Calculated properties

| Compound | Symmetry | Theory | Bulk modulus K [GPa] |
|---|---|---|---|
| Ag₄BaGe₂ | Cmmm, orthorhombic | r²SCAN | 68 |
| orthorhombic cesium perrhenate | - | r²SCAN | 16 |
| Ba₄Te₃F₂ | C2/m, monoclinic | r2SCAN+rVV10 | 36 |
| In₂PtSr₈ | C2/m, monoclinic | r²SCAN | 21 |
| SnPd₆Cr | P4/mmm, tetragonal | r²SCAN | 166 |
| Al₂Sc₅Sb | I4/mcm, tetragonal | r²SCAN | 73 |
| Ta2Co2Pd | P4/mbm | r²SCAN | 223 |
| Pt₂Ni₉Fe | P4/mmm, tetragonal | r²SCAN | 220 |